Calculated properties

Compound  Case  Method  Remark  Result
oxygen vacancy near the a-Al2O3/a-In3GaZn2O8 interface  within a-In3GaZn2O8, 4.2 Å beyond interface 2, first shell of 3 In  HSE  one site in one model; a metastable level; the glass itself may hold the carrier; this method missed its lab check; includes rebonding  vertical defect level above the valence band edge of amorphous In3GaZn2O8, charge state +1 to 0 2.75 eV; E(q = 0, geometry of q = +1) − E(q = 0, relaxed geometry) 0.78 eV; vertical defect level above the valence band edge of amorphous In3GaZn2O8, charge state 0 to +1 0.84 eV; E(q = +1, geometry of q = 0) − E(q = +1, relaxed geometry) 1.13 eV; mass-weighted displacement ΔQ between charge states +1 and 0 13.1 amu^½ Å
an O vacancy near the interface of amorphous HfO2 on amorphous In3GaZn2O8  2.9 Å into the amorphous In3GaZn2O8 from interface 1, at a site bonded to 2 Ga + 2 In  HSE  one site in one model; one charge is only metastable; the glass itself may hold the carrier; includes a wider rearrangement of the stack; not converged with the cell's size; a charge may be bound only by the small cell; a lower structure may be missing; this method missed its lab check; includes rebonding  vertical defect level above the valence band edge of amorphous In3GaZn2O8, charge state +1 to +2 1.57 eV; E(q = +2, geometry of q = +1) − E(q = +2, relaxed geometry) 1.31 eV; mass-weighted displacement ΔQ between charge states +2 and +1 21.3 amu^½ Å